formula, case, functional, remark, Bader charge averaged over the cations in cation plane 1 [e], Bader charge averaged over the cations in cation plane 2 [e], Bader charge averaged over the cations in cation plane 3 [e], Bader charge averaged over the cations in cation plane 4 [e], Bader charge averaged over the cations in cation plane 5 [e], Bader charge averaged over the cations in cation plane 6 [e]
wurtzite-phase AlN(0001) layer between two tungsten (110) contacts held at the same potential, "8 cation planes thick, bcc W strained to fit the film, abrupt single-domain model, polarized from bottom to top, with one N vacancy in the outermost layer at the bottom interface, one per 42 Å², neutral cell, planes counted from the interface that the polarization points away from", r²SCAN+rVV10, not checked against measurements, 2.11, 2.40, 2.40, 2.40, 2.40, 2.40
wurtzite-phase Al0.75Y0.25N(0001) layer between two tungsten (110) contacts held at the same potential, "8 cation planes thick, ordered alloy with zigzag chains of the rarer cation, bcc W strained to fit the film, single domain, planes counted from the interface that the polarization points away from", r²SCAN+rVV10, not checked against measurements; the electrode is strained by up to 5.4%; an interface reacted, 2.25, 2.28, 2.28, 2.28, 2.28, 2.28
zero-bias junction of FE Hf0.5Zr0.5O2(001) (Pca2_1) with Ti-terminated TiN(111) on both sides, "8 cation planes thick, ordered alloy, rock-salt TiN strained to fit the film, single domain, polarization counted from cubic fluorite, with Al in place of all the outermost cations and 1/2 O removed for each outermost cation at its top interface, polarized toward the top interface, planes counted from the interface that the polarization points away from", r²SCAN+rVV10, not checked against measurements; an interface reacted, 2.19, 2.67, 2.67, 2.67, 2.67, 2.67
short-circuited HfN(111)/wz-Al0.75Y0.25N(0001)/HfN(111) heterostructure with each electrode terminated by its N plane, "8 cation planes thick, ordered alloy with zigzag chains of the rarer cation, rock-salt HfN strained to fit the film, abrupt single-domain model, planes counted from the interface that the polarization points away from", r²SCAN+rVV10, not checked against measurements; an electrode reconstructed, 2.30, 2.28, 2.28, 2.28, 2.28, 2.28
(001)-oriented polar orthorhombic Hf0.5Zr0.5O2 (space group Pca2_1) between short-circuited (0001)-oriented zirconium electrodes, "8 cation planes thick, ordered alloy, hcp Zr strained to fit the film, abrupt single-domain model, polarization counted from cubic fluorite, polarized from bottom to top, with one O moved from the film's outermost layer into the electrode at the top interface, one per 79 Å², neutral cell, planes counted from the interface that the polarization points away from", r²SCAN+rVV10, not checked against measurements; the electrode is strained by up to 6.6%; an electrode reconstructed, 2.22, 2.66, 2.67, 2.67, 2.67, 2.67
(111)-oriented polar orthorhombic HfO2 (space group Pca2_1) between short-circuited (0001)-oriented ruthenium electrodes, "6 cation planes thick, hcp Ru strained to fit the film, abrupt single-domain model, polarization counted from cubic fluorite, with 1/2 O added and 1/2 H added for each outermost cation at its top interface, polarized toward the top interface, planes counted from the interface that the polarization points away from", r²SCAN+rVV10, not checked against measurements, 2.57, 2.66, 2.66, 2.66, 2.66, 2.61
(001)-oriented polar orthorhombic Hf0.5Zr0.5O2 (space group Pca2_1) between short-circuited (110)-oriented niobium electrodes, "8 cation planes thick, ordered alloy, bcc Nb strained to fit the film, abrupt single-domain model, polarization counted from cubic fluorite, polarized from bottom to top, with one O moved from the film's outermost layer into the electrode at the bottom interface, one per 79 Å², neutral cell, planes counted from the interface that the polarization points away from", r²SCAN+rVV10, not checked against measurements, 2.28, 2.67, 2.67, 2.67, 2.67, 2.67
(001)-oriented polar orthorhombic ZrO2 (space group Pca2_1) between short-circuited (0001)-oriented ruthenium electrodes, "8 cation planes thick, hcp Ru strained to fit the film, abrupt single-domain model, polarization counted from cubic fluorite, polarized from bottom to top, with one O moved from the film's outermost layer into the electrode at the bottom interface, one per 80 Å², neutral cell, planes counted from the interface that the polarization points away from", r²SCAN+rVV10, not checked against measurements; the electrode is strained by up to 5.5%, 2.54, 2.68, 2.68, 2.68, 2.68, 2.68
shorted capacitor of wurtzite Al0.67Sc0.33N (0001) on Mo(110) and under Ru(0001), "8 cation planes thick, ordered alloy with zigzag chains of the rarer cation, bcc Mo and hcp Ru strained to fit the film, abrupt single-domain model, polarized away from the top interface, planes counted from the interface that the polarization points away from", r²SCAN+rVV10, not checked against measurements, 2.21, 2.23, 2.23, 2.23, 2.23, 2.23
short-circuited Pd(001)/PbZr0.5Ti0.5O3(001)/Pd(001) capacitor with a tetragonal P4mm film, "16 cation planes thick, ending in (Zr,Ti)O2 below and PbO above, ordered alloy, fcc Pd strained to fit the film, single domain, polarized away from the top interface, planes counted from the interface that the polarization points away from", r²SCAN+rVV10, not checked against measurements; an interface reacted, 1.28, 2.44, 1.39, 2.46, 1.40, 2.46
a shorted capacitor of tetragonal (P4mm) PbZr0.5Ti0.5O3 (001) between Ru(0001) electrodes, "11 cation planes thick, ending in (Zr,Ti)O2, ordered alloy, hcp Ru strained to fit the film, abrupt single-domain model, planes counted from the interface that the polarization points away from", r²SCAN+rVV10, not checked against measurements, 2.34, 1.40, 2.46, 1.40, 2.46, 1.40
wurtzite-phase Al0.67Sc0.33N(0001) layer between two platinum (111) contacts held at the same potential, "8 cation planes thick, ordered alloy with zigzag chains of the rarer cation, fcc Pt strained to fit the film, single domain, with 1/3 F added for each outermost cation at its top interface, polarized toward the top interface, planes counted from the interface that the polarization points away from", r²SCAN+rVV10, not checked against measurements, 2.23, 2.23, 2.23, 2.23, 2.23, 2.23